PBEsol gives the band of the Hf-N stretch of N bonded to two C and Hf (mixed with the rock of CH3 bonded to N; symmetric N-C stretch of CH3 bonded to N; the higher in wavenumber of 2 such; one mode per cell) at the reacting site after the step O-H* + HfCp(NMe2)3 → O-Hf(C5H5)(NMe2)2* + HNMe2 on α-cristobalite SiO2(101) with 4.9 single silanols per nm² (1.6 nm² cell) (remark: not checked against measurements; the product may have lower forms) an out-of-plane IR intensity per cell of 0.6 km/mol.